First-principles data

At the r2SCAN+rVV10 level, Zr2CuGa3 (Cm, no. 8) shows a bulk elastic modulus of 132 GPa.
At the r2SCAN, with faces that a learned potential relaxed and DFT didn't level, CaGaO(BO3) (Ccc2, no. 37) shows a formation energy of a 5 nm nanoparticle from MLIP-relaxed slabs (no DFT relaxation) of -2.607 eV atom⁻¹.
According to PBEsol-1/2, Mg2HgSe3 (Cc, no. 9) has a PBEsol-1/2 band gap indirectness (E_dir − Eg) of 0.00 eV.
At the r2SCAN meta-GGA level, Ni3Ge4 (C2/m, no. 12) shows a modulus of elasticity in shear of 54 GPa and a Young's modulus of 144 GPa.